DFT results

Calculations on Pt4BiAs4P2 [Cc] with r2SCAN yield a heat of formation of -0.54 eV/atom.

With r2SCAN+rVV10, we obtain for the (010) facet of lead bismuth oxybromide (PbBiO2Br) [Cmcm] an ionization potential (semilocal DFT) of 6.66 eV and an E_vac − E_CBM (semilocal DFT) of 4.41 eV.

Calculations on PtBe [Pm-3m] with PBE yield an atomic volume of 11.5 Å³ per atom.

Calculations on ZrIr5AuAl3(001) [P4/mmm] (another termination) with r2SCAN yield a γ_surf of 2.01 J m-2.

With r2SCAN, we obtain for CaBiO2Br [I4mm] a heat of formation of -2.11 eV/atom.

With PBE, we obtain for Pt2Be [I4/mcm] an E_hull (compound itself excluded from the hull) of 90 meV per atom.

With r2SCAN+rVV10, we obtain for BaBiO2Cl [Cmcm] a net magnetization of 0.00 μ_B/atom.

Calculations on the (131) surface of LaCoSi2 [Cmcm] with r2SCAN yield a γ_surf of 1.24 J m-2.

Calculations on PaPtZn2 [Fm-3m] with r2SCAN yield a maximum magnetic moment on an individual atom of 0.81 Bohr magnetons, a J_s of 0.00 T, a magnitude of the spin polarisation P at the Fermi energy of 0.0 % and a lowest energy among non-FM spin configurations, referenced to FM of -35 meV per magnetic atom.

Calculations on Cs2Ag3Te2F(001) [C2/m] with r2SCAN+rVV10 yield a valence band maximum below the vacuum level of 3.16 eV.

Calculations on BaGa2Te4(100) [P4/nbm] with r2SCAN+rVV10 yield a valence band maximum below the vacuum level of 5.56 eV.

Calculations on Pb3(BO3)2 [C2/m] with HSE06 yield a calculated minimum direct band gap of 3.91 eV.

With HSE06+D3, we obtain for Al2TeSe2 [Cc] an atomic volume of 25.4 Å³ per atom.

Calculations on CuGaO2 doped to 10^19.7 cm⁻³ with magnesium and prepared at a growth temperature of 650 °C, a copper share of 1 and an anion share of 0.55 with HSE06 defect energies in mass-action equilibrium (remark: an upper limit) yield a log10 of the compensating charge density in cm⁻³ of 12.

Calculations on Sr2Pd6Sb [C2/m] with r2SCAN yield a compression modulus of 97 GPa.

With BEEF-vdW, we obtain for PrHoAl4 [P6/mmm] a crystal density of 5.22 g/cc and a total density of states (TDOS) at E_F of 0.46 per eV per atom.

With PBE, we obtain for H3CO–Si(O)(O)–Si–NH2 dimers at +0.5% strain a ΔE(strain + steric) of 0.70 eV per dimer and an IE of 3.80 eV.

With HSE06, we obtain for strontium titanium oxide (SrTiO3) [R3c] a calculated energy band gap of 3.58 eV. Measurements on SrTiO3 (perovskite) find a band gap of 3.2 eV (n-type anode, band-gap light photon energy).

With r2SCAN, we obtain for Sc3IrGa3Ge2 [Ima2] an atomic volume of 17.9 Å³ per atom.

With r2SCAN+rVV10, we obtain for Nb3Rh2Hg2 [I4/mmm] a net magnetization of 0.00 μ_B/atom.

Calculations on CaSiN2 [P212121] with an estimate of Eu²⁺'s light (r2SCAN+U ΔSCF and a learned potential's force constants) yield an estimated ΔE_Stokes(Eu²⁺) of 0.19 eV and an estimated Eu(II) PL linewidth at T = 300 K of 182 meV.

Calculations on Pt2AuGa [P4/mmm] with r2SCAN yield a heat of formation of -0.39 eV/atom.

With PBE, we obtain for La2AgAu [Fm-3m] an atomic volume of 27.5 Å³ per atom.

Calculations on RbAgH2 [I-42d] with r2SCAN yield a heat of formation of -0.11 eV/atom.